{"compound": "Ta₃W₂Ni", "space_group": "Cmmm, No. 65", "method": "r²SCAN", "cell volume per atom [Å^3/atom]": 16.1}